Crystal & Space group & System & Functional & Result \\
\hline
AgBC4N4 & P-43m, cubic & substitutional Cr on the Ag site, 1 of 4 replaced & RS-DDH & calculated widest gap near the Fermi level 4.953 eV; calculated gap between filled and empty levels 4.953 eV; net spin moment of the cell 5 μB; largest spin moment on one atom 3.534 μB \\
Pb2ScTaO6 & Pmm2, orthorhombic & - & hybrid DFT (HSE06) & calculated widest gap near the Fermi level 3.534 eV; calculated gap between filled and empty levels 3.534 eV \\
AuCoO2 & P63/mmc, hexagonal & - & LAK & calculated widest gap near the Fermi level 0.769 eV; calculated gap between filled and empty levels 0.769 eV \\
Hg3Zn5SSe7 & Pm, monoclinic & substitutional In on the Hg site (next to 4 Se), 1 of 6 replaced & r2SCAN+D3(BJ)-ATM+SOC & calculated widest gap near the Fermi level 0.644 eV; calculated gap between filled and empty levels 0.000 eV \\